First-principles data

Calculations on Ba3Ir4Sn4 [#217] with r²SCAN+rVV10 yield an enthalpy of formation of -0.56 eV per atom.
Calculations on the (01-12) surface plane of Cs3Er2Cl9 [#167] with r²SCAN+rVV10 yield a CO adsorption energy E_ads from the exchange-correlation functional used in this trial of -0.21 eV.
With r²SCAN+rVV10, we obtain for KCl3 [#61] an enthalpy of formation of -1.27 eV per atom.
Calculations on Sr3Pd2As2 [C2/m] with r²SCAN yield a magnetic moment of 0.12 μB per atom.
Calculations on NaGeSbTe3 [#156] with the study of doping limits (r²SCAN+rVV10, against HSE06's band edges) yield a depth of the n-type pinning level below the bottom of the conduction band of 0.82 eV and a p-type dopability limit above the valence band edge of 0.28 eV.
With HSE, we obtain for PdAu2TiO6 [#2] a theoretical band gap of 1.45 eV.
Calculations on TlPO3 [#14] with r²SCAN yield an enthalpy of formation of -1.99 eV per atom.
Calculations on K2ZnP2O6 [#113] with r²SCAN yield a ρ of 3.06 g cm⁻³, a signed distance to the hull of all other phases (positive above) of 69 meV per atom and an energy of cohesion of 4.67 eV per atom.
With r²SCAN, we obtain for CsNaPd4Si4 [#38] a magnetic moment of 0.00 μB per atom.
Calculations on matlockite (PbClF) [P4/nmm] with HSE06+D3 yield an enthalpy of formation of -1.91 eV per atom. As measured, PbClF (P4/nmm) has a formation enthalpy of -534.7 kJ/mol, or -1.847 eV/atom (298 K).
With HSE06, with the vacuum from r²SCAN+rVV10, we obtain for the (001) surface plane of SiPS [#52] (against: water) an E_vac − E_VBM (HSE06) of 6.24 eV and an electron affinity (EA) from the HSE06 hybrid functional of 3.56 eV.
Calculations on Si: silicon with 3 B added and 4 Si removed, in charge state −2, structure 413dc7 with our DFT code (PBEsol) yield a net change in energy since the start of -2.45 eV.
With r²SCAN, we obtain for the (001) surface plane of NbSiSb [#129] a ΔE‡_diss from H2(g) (r²SCAN) of 1.16 eV, a r2SCAN saddle-point energy for H2 dissociation of 1.16 eV and a r2SCAN final-state (FS) energy of H2 split into neighbouring adsorbates of 0.34 eV.
Calculations on the (111) surface of L12 TiIr3 [Pm-3m] with RPBE yield an energy of nitrogen adsorption with the revised Perdew–Burke–Ernzerhof (RPBE) functional of -0.67 eV, an energy of oxygen adsorption with the revised Perdew–Burke–Ernzerhof (RPBE) functional of -0.31 eV and a ΔE_N* − ΔE_O* (RPBE) of -0.36 eV.
Calculations on H_i in TlAsSe2 [#1] with the study of a defect (r²SCAN, against HSE06's band edges) yield a defect formation energy E_f (EF at midgap, most favorable chemical potentials) of 1.06 eV.
With r²SCAN, we obtain for Ca19CrS20 [#4] (remark: the magnetic order is undecided) a magnetic moment of 0.10 μB per atom.
With r²SCAN, we obtain for simmonsite (Na2LiAlF6) an enthalpy of formation of -3.44 eV per atom.
With r²SCAN+rVV10, we obtain for the (0001) surface plane of LiBaPt2Al2 [#164] (another cut) an E_surf of 1.10 J/m^2.
With r²SCAN, we obtain for SrYScO4 [#91] a theoretical Eg^dir of 4.33 eV.
With HSE (33% exact exchange) defect energies with mass action, we obtain for CuInSe2-based alloy (CuGaSe2 fraction: 5%, dopant: Li, doping level: 10^15/cm³, growth temp.: 350 °C, anion share: 1, Cu share: 0.8) a log₁₀ of the free-hole density nh in cm⁻³ of 17.79, a log10(compensating charge concentration [cm^-3]) of 12.97 and a supersaturation expressed as a chemical potential difference of -0.829 eV.
With r²SCAN+rVV10, we obtain for L12 YIn3 a ρ of 7.45 g cm⁻³, a signed distance to the hull of all other phases (positive above) of -102 meV per atom, an energy of cohesion of 3.62 eV per atom and an electronic DOS g(EF) of 0.48 per eV per atom.
With the study of a defect (r²SCAN, against HSE06's band edges), we obtain for interstitial H in CaSnO3 [Pnma] a defect formation energy E_f (EF at midgap, most favorable chemical potentials) of 0.10 eV.
Calculations on the (10-12) surface plane of AcGaGe [#191] with r²SCAN yield a workfunction of 3.54 eV.
With the learned potential PET-MAD (on structures that it relaxed and DFT didn't), we obtain for cryolite-type Na3YCl6 (ion: Na, by: vacancy) an Em for Na vacancy migration (ML potential) of 0.34 eV and a 3D percolation barrier for sodium vacancy hopping, computed with a machine-learning force field (MLFF) of 0.37 eV.
With GGA-PBEsol, we obtain for YBiO2Br2 [P21/m] a magnetic moment of 0.00 μB per atom.
Calculations on 10-nm-thick Sr-doped Ga20In16N36 with VASP (PBE+U) yield a trap energy ET − EV of 0.7507 eV, a barrier to non-radiative electron capture of 0.219 eV, a log10(τ_SRH) of -7.25 s and an internal quantum efficiency (IQE) at a current density of 1000 A/cm² of 45.4 %.
With r²SCAN, we obtain for the (001) surface plane of Ba2IrGa [#59] a workfunction of 1.85 eV.
Calculations on Cu2GaAlSe4 [I-4] with HSE yield a theoretical Eg^dir of 1.83 eV.
Calculations on Mo3P7 [#229] with r²SCAN yield a theoretical band gap of 0.00 eV.
Calculations on OII-HfO2 with HSE yield a theoretical Eg^dir of 4.98 eV. Experimentally, HfO2 (phase not stated) has a smallest direct gap of 5.9 eV.
With r²SCAN, with faces that a learned potential relaxed and DFT didn't, we obtain for LiSiS [#164] an E_form of a 5 nm particle from MLFF-relaxed slabs not re-relaxed in DFT of -0.815 eV per atom.
With r²SCAN, we obtain for NbNi2Si2 [I4/mmm] an atomic volume of 12.8 Å³/atom.